Computed values

| formula | symmetry | system | method | remark | result | expt. |
|---|---|---|---|---|---|---|
| Y2Pt3PdAl2 | P3m1 | -1.5% uniaxial strain along [0001] | MACE-MPA-0 (machine-learned potential) | - | elastic strain energy 1.894 meV per atom; uniaxial stress (tension positive) -2.125 GPa | - |
| monoclinic Pd3Sb4 | C2/m | at 7.5 GPa | r²SCAN | - | reflectance R at λ = 589 nm 63.43 %; real part of the complex refractive index at 589 nm 2.591; extinction coefficient κ (λ = 589 nm) 3.930; real part of the complex refractive index at 193 nm 1.378; extinction coefficient κ (λ = 193 nm) 2.219 | - |
| rhombohedral Y2PdZnO6 | R-3 | - | GGA-PBEsol | - | atomic volume 11.6 Å³ per atom | - |
| Hf3PdNi2 | P4/mmm | - | vdW-DF3-opt1 | - | near-Fermi-level density of states (DOS, window half-width ≈ 0.2 eV) 0.963 states/eV per atom | - |
| Pd6SiC2 | P-6 | - | MS-B86bl | - | formation enthalpy 0.21 eV per atom | - |
| hexagonal CsMnBr3 | P6_3/mmc | - | HSE | not the ground state | total magnetic moment per atom 1.00 μB/atom | - |
| rutile SnO2 | P4_2/mnm | +0.8% uniaxial deformation along [110] | DFT-LDA | - | calculated direct band gap 0.780 eV | SnO2 (P42/mnm): band gap = 3.5 eV (n-type electrode) |
| cubic Ni6BBi2 | Fm-3m | +0.5% uniaxial deformation along [110] | r²SCAN | - | density 11.05 g/cm³; avg. NN distance rNN 2.143 Å; shortest center-to-vertex distance in the B coordination polyhedron 1.972 Å; longest B–X distance (X = first-shell neighbor) 1.973 Å; average transverse strain -0.227 % | - |
| TiAu4Zn3 | P4/mmm | - | DFT-LDA | - | near-Fermi-level density of states (DOS, window half-width ≈ 0.4 eV) 0.475 states/eV per atom | - |
| rhombohedral Zr3PO | R3c | ordering with R3 symmetry, 100% of pairs unlike | r²SCAN | - | density 6.082 g/cm³; avg. NN distance rNN 2.292 Å | - |
| triclinic W2Mo2Ni | P1 | under biaxial strain of -0.75% in the (001) plane | EAM (force field) | - | elastic strain energy 2.168 meV per atom; average of the two in-plane principal stresses (tension taken as positive) -3.034 GPa | - |
| tetragonal CsTl2NbTe4 | I-42m | - | PET-OMAD-S (machine-learned potential) | - | frequency of the lowest Γ-point optical mode (negative values denote imaginary frequencies) 10.74 1/cm | - |
| β-Cr2N | - | +2% uniaxial deformation along [1-100] | LAK | - | near-Fermi-level density of states (DOS, window half-width ≈ 0.2 eV) 0.953 states/eV per atom | - |
| monoclinic MgCd2Te3 | Cc | -0.5% uniaxial deformation along [010] | HSE | - | longest Cd–X distance (X = first-shell neighbor) 2.843 Å; average transverse strain 0.164 % | - |
| LiH3N3C3S3Cl | R3m | - | r²SCAN | doubtful | average electron effective mass 1.75 mₑ | - |
| tetragonal MgV4Co5 | P4/mmm | - | GGA-PBEsol | - | atomic volume 12.1 Å³ per atom | - |
| hexagonal PdCuIn2 | P-6m2 | - | HISS | doubtful | ⟨vF⟩ 9.384 10⁵ m/s | - |
| MgTi3C | Pm-3m | on the lattice of MgZr3C | MS-PBEl | - | near-Fermi-level density of states (DOS, window half-width ≈ 0.2 eV) 0.775 states/eV per atom | - |
| orthorhombic Ag2CuInS4 | Fmm2 | - | GGA-PBEsol | - | atomic volume 21.3 Å³ per atom | - |
| stannite Cu2CdSiTe4 | I-42m | under biaxial strain of -3% in the (100) plane | SOGGA11-X | - | calculated direct band gap 2.852 eV | - |
| hexagonal CeCo3B2 | P6/mmm | biaxially strained by +3% in the (0001) plane, cell otherwise fixed | PET-OMat-S (machine-learned potential) | - | elastic strain energy 25.41 meV per atom; average of the two in-plane principal stresses (tension taken as positive) 11.50 GPa | - |
| Tl2RuCl2Br4 | C2/m | -0.75% biaxial strain in the (010) plane | PBEsol+DMFT | - | largest paramagnetic-state d-shell local moment at long times 1.705 Bohr magnetons; maximum equal-time d-shell moment 2.109 Bohr magnetons | - |
| trigonal KAlBiH | P3m1 | - | PET-OMat-S (machine-learned potential) | - | formation enthalpy -0.24 eV per atom | - |
| YCuSe2 | C2/m | - | HSE | - | speed of sound (shear waves, polycrystal) 2.217 km/s; Debye characteristic temperature from elastic data 256.6 K | - |